Computed values

* orthorhombic Ta6WIr5 [Cmmm]: SevenNet-0 (machine-learned potential) VRH shear modulus G 37.71 GPa, Hill-averaged Young's modulus 108.0 GPa, highest zone-center phonon frequency of the computed cell 136.2 cm^-1, Hill-averaged Poisson ratio 0.432, longitudinal sound speed in the polycrystalline material 4.085 km s⁻¹, isotropic aggregate VS 1.415 km s⁻¹
* tetragonal Sr2Pt6BC [P4mm], 1/1 superlattice: PBEsol formation energy from the elements -0.41 eV atom⁻¹